Calculated properties

Within rVV10, WSnS2Se2 (P-3m1) is found to have a mean atomic volume of 23 Å³/atom.
KHBr2 (No. 166) was studied in DFT-PBEsol, where its mean atomic volume equals 36 Å³/atom.
Lu5CSe4 (No. 87) was studied in mBEEF, where its mean atomic volume equals 21 Å³/atom.
Within DFT-PBEsol, Cd4Sn4S2Te5Se (No. 10) is found to have a mean atomic volume of 26 Å³/atom.
CdZn4Se4Te (R3m) (+1% biaxial strain in the (0001) plane) was studied in PET-OMat-S (machine-learned potential), where its mean atomic volume equals 26 Å³/atom.
Within DFT (r2SCAN), CoV3P4 (Pm) is found to have a mean atomic volume of 13 Å³/atom.
Within HSE06+D3, C2H6Hg2O6S2 (No. 15) (at 6 GPa) is found to have a mean atomic volume of 10 Å³/atom.
Ta2Co2SiGe (No. 6) was studied in DFT-PBEsol, where its mean atomic volume equals 14 Å³/atom.